## digallium tritelluride (Cc, No. 9)
HSE06 results
calculated minimum direct band gap: 1.51 eV

## Bi1 F2 H1 O1 (Cc, No. 9)
r²SCAN results
calculated minimum direct band gap: 4.78 eV